PBEsol+D3(BJ) run on In2GaSe2S (P3m1) (remark: doubtful: it includes the strain energy of another functional's geometry) finished: ΔEf = -0.52 eV per atom